Crystal, Symmetry, Theory, Result, observed
cubic perovskite caesium cadmium bromide, Pm-3m, r2SCAN, G_VRH 14.31 GPa; VRH Young's modulus 36.96 GPa; elastic stiffness constant C11 53.13 GPa; elastic stiffness constant C12 17.76 GPa; elastic stiffness constant C44 12.41 GPa; Poisson's ratio (Voigt–Reuss–Hill average) 0.292, "CsCdBr3 (P63/mmc): shear modulus 4.5 GPa (single crystal, G44=G55, approximate)"
orthorhombic Al2GaAsSb2, Imm2, PET-MAD-S 1.6 (machine-learned potential), G_VRH 31.39 GPa; VRH Young's modulus 79.11 GPa; Poisson's ratio (Voigt–Reuss–Hill average) 0.260; empirical-model Hv 4.740 GPa; longitudinal wave velocity of the polycrystalline aggregate 4.630 km/s; transverse acoustic velocity vT in polycrystalline form 2.636 km/s, -
monoclinic CrMoW2N4, Cm, SevenNet-l3i5 (machine-learned potential), G_VRH 121.8 GPa; VRH Young's modulus 324.4 GPa, -
rhombohedral Ga3AlSbAs3, R3m, PET-OMat-S (machine-learned potential), "G_VRH 35.94 GPa; VRH Young's modulus 88.76 GPa; maximum zone-centre phonon frequency ω_max of the modelled cell 329.7 1/cm; energy of mixing ΔE_mix (reference states: Al4SbAs3 and Ga4SbAs3, both in space group P-43m) 0.685 meV/atom; Poisson's ratio (Voigt–Reuss–Hill average) 0.235; empirical-model Hv 5.427 GPa", -
cubic InAl3N4, P-43m, PET-OMat-S (machine-learned potential), "G_VRH 101.3 GPa; VRH Young's modulus 254.2 GPa; energy of mixing ΔE_mix (reference states: InN and AlN, both in space group F-43m) 58.62 meV/atom; Poisson's ratio (Voigt–Reuss–Hill average) 0.254; empirical-model Hv 15.30 GPa; longitudinal wave velocity of the polycrystalline aggregate 8.350 km/s", -
tetragonal ScYN2, P4/mmm, SevenNet-0+D3(BJ) (machine-learned potential), G_VRH 102.2 GPa; VRH Young's modulus 261.2 GPa; elastic stiffness constant C11 330.6 GPa; elastic stiffness constant C12 136.2 GPa; elastic stiffness constant C13 124.3 GPa; elastic stiffness constant C33 336.6 GPa, -
monoclinic Mg2SiGeN4, Pc, SevenNet-l3i5+D3(BJ) (machine-learned potential), "G_VRH 90.83 GPa; VRH Young's modulus 230.2 GPa; maximum zone-centre phonon frequency ω_max of the modelled cell 869.7 1/cm; energy of mixing ΔE_mix (reference states: MgGeN2 and MgSiN2, both in space group Pna21) 6.989 meV/atom; Poisson's ratio (Voigt–Reuss–Hill average) 0.267; longitudinal wave velocity of the polycrystalline aggregate 8.668 km/s", -
monoclinic Al2CuPt, P21, MACE-MPA-0 (machine-learned potential), G_VRH 52.94 GPa; VRH Young's modulus 142.6 GPa; Poisson's ratio (Voigt–Reuss–Hill average) 0.347; longitudinal wave velocity of the polycrystalline aggregate 4.954 km/s; transverse acoustic velocity vT in polycrystalline form 2.399 km/s; θD from elastic constants 332.2 K, -